Simulation summary

1. Magnéli phase tetravanadium heptoxide, transition: Curie: r2SCAN+U linear response width of the magnon spectrum calculated by linear response 243 meV